Computed values

Q: What does rev-vdW-DF2 give for magnesocene adsorbed on clean Pd(111) (coverage 0.95 per nm², reacted: split into MgC5H5 (on Pd) and C5H5 (on Pd), 5 Mg-C bonds opened)?
A: The shortest bond from adsorbate Mg to surface Pd is 2.63 angstrom.